DFT results

Q: What does rev-vdW-DF2 give for solid Ir(C5Me5)(C6H6) (P-1 phase, molecular solid, 4 formula units in each primitive cell) (remark: this method missed its lab check on differences between like compounds; this functional's sublimation energies depend on the pseudopotentials)?
A: The static sublimation energy (no vibrations) is 100.2 kJ/mol, the sublimation enthalpy at 298 K (estimated as the static energy minus 2RT) is 95.3 kJ/mol, the energy to separate the crystal into unrelaxed molecules is 106.4 kJ/mol and the energy change of a free molecule on relaxing from its shape in the crystal is -6.2 kJ/mol.

Q: What does r2SCAN+rVV10 give for the reaction Ru(EtCp)2 → C14H17Ru* + H* (by C-H scission, with the H going to the surface's O; Ru(EtCp)2 = bis(ethylcyclopentadienyl)ruthenium) on (0001) face of ruthenium with atomic oxygen adsorbed in one of every four hcp hollows (2×2 periodicity) (simulation cell cross-section 1.01 nm²) (remark: the saddle covers only part of the step)?
A: The Bader charge of the reacting Ru atom at the transition state is 0.15 e, the Bader charge of the reacting O atom at the transition state is -1.00 e, the Bader charge of the reacting C atom at the transition state is -0.25 e and the Bader charge of the reacting H atom at the transition state is 0.24 e.

Q: What does r2SCAN+rVV10//rev-vdW-DF2 give for the cobalt monosilicide (301) surface (No. 198) (outer planes as cut: Co/Si/Si/Si2 at depths of 0.0/0.3/0.4/0.6 Å) (remark: not checked against measurements)?
A: The work function is 4.69 eV.
As measured, CoSi (P213) has a work function of 4.87 eV (polycrystal).

Task: estimate the transition-state theory on r2SCAN+rVV10 result for the reaction [C4H12NSi]* + Mo(PhEt)2 → [C4H12NSi]Mo(PhEt)* + PhEt (Mo(PhEt)2 = bis(ethylbenzene)molybdenum) at a full inhibitor layer of bis(dimethylamino)dimethylsilane (bound by SiMe2(NMe2)2 + H* → SiC4H12N* + C2H7N; 2.1 per nm²), less one molecule per cell, on a-SiO2 with a surface OH coverage of 4.1 per nm² (1.45 nm² supercell, gas pressure 10 Pa) (remark: not checked against measurements; a lower path may exist; from a constrained structure, not a true saddle; one patch of a glass that a learned potential made; the reference layer relaxed to a lower form; the slab has a lower form; with estimated vibrations).
Answer: log10 of the prefactor of the reaction from the adsorbed state in s⁻¹ (250 °C) 12.7 and log10 of the rate constant of the reaction from the adsorbed state in s⁻¹ (250 °C) -12.0

Task: estimate the scalar-relativistic MP2 result for an isolated Sc⁰–I⁰ atom pair (lowest potential curve found, separated-atom asymptote set to zero) (remark: not checked against measurements).
Answer: interaction energy (2.2 Å apart) -2.198 eV

Q: What does HISS give for Mg replacing In, plus added H, near the interface of an amorphous HfO2 layer on amorphous In2O3 (3.0 Å deep in a-In2O3, measured from interface 1) (remark: one site in one model; a metastable level in HSE06; the glass itself may hold the carrier; its depth differs with its charge; the same calculation in HSE06 missed its lab check)?
A: The transition level above valence band of amorphous In2O3 (+2/+1) is 2.38 eV.

Task: estimate the HSE06-D3(BJ)//r2SCAN+rVV10 result for the reaction N-H* + HfCl4 → N-HfCl3* + HCl at a full inhibitor layer of 1,2,4-triazole (bound by triazole + NH2* → C2H2N3* + NH3; 3.4 per nm²), less one molecule per cell, on amorphous Si3N4 with 4.3 NH2 and 4.3 NH per nm² (1.16 nm² cell) (remark: not checked against measurements; its edge-sharing tetrahedra may be unusually reactive; one patch of a glass that a learned potential made; the slab has a lower form).
Answer: reaction energy (from the separated reactants to the adsorbed products) 0.06 eV and reaction energy (from the separated reactants to the separated products) 0.33 eV

Q: What does PBEsol give for polar orthorhombic (Pca21) HfO2 with In on 12.5% of the cation sites and Ta on 12.5% of the cation sites (stress-free, one quasi-random Hf24In4Ta4O64 cell) (remark: not checked against measurements)?
A: The mean optical permittivity is 5.26.

Q: What does HSE06 give for Cu substituting for Si in 3C-silicon carbide (No. 216) (most stable configuration of each charge state) (remark: the spin is unsure; not checked against measurements)?
A: The lowest principal value of the elastic dipole (positive if it expands the crystal) (charge +1, Fermi level at the valence band top) is -0.7 eV, the middle principal value of the elastic dipole (positive if it expands the crystal) (charge +1, Fermi level at the valence band top) is 6.8 eV and the highest principal value of the elastic dipole (positive if it expands the crystal) (charge +1, Fermi level at the valence band top) is 6.8 eV.

Task: estimate the PBEsol result for the band of the rock of NH2 bonded to Si (4 modes per cell) on NH2/H-terminated Si(100)-(2×1) (one of each per dimer, all NH2 on the same side of the dimer row) (supercell cross-section 1.2 nm²).
Answer: harmonic wavenumber (intensity-weighted mean) 837 cm-1

Q: What does rev-vdW-DF2//r2SCAN+rVV10 give for pyridine adsorbed on bare monoclinic HfO2(-111) (associative (non-dissociative) adsorption at 0.76 nm⁻²)?
A: The adsorption energy (negative if bound) is -1.34 eV.

Task: estimate the RPBE//rev-vdW-DF2 result for the CHC adlayer on the Si/Ti-terminated C54-TiSi2(131) surface (a < b < c) (cell cross-section 1.11 nm^2) (remark: not checked against measurements; the surface itself rearranges).
Answer: mean formation energy per adsorbate (6.3 per nm², against CH4(g) and H2(g)) 3.72 eV, mean formation energy per adsorbate (8.1 per nm², against CH4(g) and H2(g)) 3.95 eV and mean formation energy per adsorbate (9.0 per nm², against CH4(g) and H2(g)) 4.10 eV